Computed values

Q: What does ωB97M-V//ωB97X-D3(BJ) give for the gas-phase dissociative ionization e⁻ + LiH → Li + H⁺ + 2 e⁻ (remark: not checked against measurements)?
A: The thermochemical threshold at 0 K is 15.95 eV.

Q: What does ωB97M-V//ωB97X-D3(BJ) give for e + TaO(NH2) → NH2 + TaO+ + 2e (dissociative ionization, gas phase) (remark: not checked against measurements; spin-contaminated)?
A: The thermochemical threshold at 0 K is 12.11 eV.

Task: estimate the PBE0-D3(BJ)//ωB97X-D3(BJ) result for the gas-phase dissociative ionization e⁻ + GeMe(OH)3 → GeMe(OH)2⁺ + OH + 2 e⁻ (remark: not checked against measurements).
Answer: thermochemical threshold at 0 K 11.34 eV

Q: What does CCSD(T)//ωB97X-D3(BJ) give for the EI fragmentation IrCl2(OH) + e⁻ → [OH]⁺ + IrCl2 + 2e⁻ (gas phase) (remark: not checked against measurements; a ground state's spin is unsure)?
A: The thermochemical threshold at 0 K is 15.53 eV.

Q: What does PBE0-D3(BJ)//ωB97X-D3(BJ) give for the gas-phase dissociative electron attachment e⁻ + Si(OMe)3(OEt) → Si(OMe)3 + OEt⁻ (remark: not checked against measurements)?
A: The thermochemical threshold at 0 K is 3.54 eV.

Q: What does B2GP-PLYP-D3(BJ)//ωB97X-D3(BJ) give for dissociative electron attachment to gas-phase IrCl2(OH) yielding IrCl(OH)⁻ + Cl (remark: not checked against measurements; a ground state's spin is unsure)?
A: The thermochemical threshold at 0 K is 0.27 eV.

Q: What does B2GP-PLYP-D3(BJ)//ωB97X-D3(BJ) give for the gas-phase ion-pair formation e⁻ + TiCl3(O2CH) → TiCl2(O2CH)⁺ + Cl⁻ + e⁻ (remark: not checked against measurements)?
A: The thermochemical threshold at 0 K is 8.03 eV.

Q: What does ωB97M-V//ωB97X-D3(BJ) give for the gas-phase dissociative electron attachment e⁻ + GeCl3(OiPr) → GeCl2(OiPr)⁻ + Cl (remark: not checked against measurements)?
A: The thermochemical threshold at 0 K is 0.28 eV.

Q: What does PBE0-D3(BJ)//ωB97X-D3(BJ) give for the gas-phase dissociative ionization e⁻ + Al(vinyl)Cl2 → AlCl2⁺ + C2H3 + 2 e⁻ (remark: not checked against measurements)?
A: The thermochemical threshold at 0 K is 11.70 eV.

Q: What does CCSD(T)//ωB97X-D3(BJ) give for the gas-phase ion-pair dissociation e⁻ + CFBr2I → CFBr2⁺ + I⁻ + e⁻ (remark: not checked against measurements)?
A: The thermochemical threshold at 0 K is 6.92 eV.

Q: What does B2GP-PLYP-D3(BJ)//ωB97X-D3(BJ) give for H-atom loss on electron ionization of gaseous MgH(OH) (products: Mg(OH)⁺ + H + 2 e⁻) (remark: not checked against measurements)?
A: The thermochemical threshold at 0 K is 10.32 eV.

Q: What does r2SCAN-D4//ωB97X-D3(BJ) give for the gas-phase ion-pair formation e⁻ + Zn(allyl)Me → ZnMe⁺ + allyl⁻ + e⁻ (remark: not checked against measurements)?
A: The thermochemical threshold at 0 K is 9.30 eV.

Q: What does ωB97M-V//ωB97X-D3(BJ) give for the gas-phase dissociative electron attachment e⁻ + 1,3-C4F6 → CF2CFCFCF⁻ + F (parent molecule: hexafluoro-1,3-butadiene) (remark: not checked against measurements)?
A: The thermochemical threshold at 0 K is 2.81 eV.

Task: estimate the r2SCAN-D4//ωB97X-D3(BJ) result for the gas-phase dissociative electron attachment e⁻ + Mo(NtBu)(NH2) → Mo(NtBu)⁻ + NH2 (remark: not checked against measurements).
Answer: thermochemical threshold at 0 K 3.28 eV

Task: estimate the B2GP-PLYP-D3(BJ)//ωB97X-D3(BJ) result for the gas-phase ion-pair formation e⁻ + InCl(NMe3) → In(NMe3)⁺ + Cl⁻ + e⁻ (remark: not checked against measurements).
Answer: thermochemical threshold at 0 K 5.73 eV

Q: What does PBE0-D3(BJ)//ωB97X-D3(BJ) give for the gas-phase ion-pair formation e⁻ + GeH3(SMe) → GeH2(SMe)⁺ + H⁻ + e⁻ (remark: not checked against measurements)?
A: The thermochemical threshold at 0 K is 9.73 eV.